First-principles data

With r²SCAN, we obtain for substitutional Te on the As site at the Ga-core 30° Shockley partial in GaAs (space group F-43m) (Burgers vector 1/6⟨112⟩, line along ⟨110⟩, glide plane (111), core structure: glide set, with its core atoms paired along the line, one defect per 16.0 Å of line) a d_NN(Te) at the dislocation core, q = +1 of 2.7 Å, a q_Löwdin(Te) at the dislocation core, defect charge q = +1 of 0.25 e, a lowest-energy site to core center distance (q = +1) of 2.0 Å and a ΔV/V (Voronoi) of its most favorable site in the clean core (q = +1) of 9.2 %.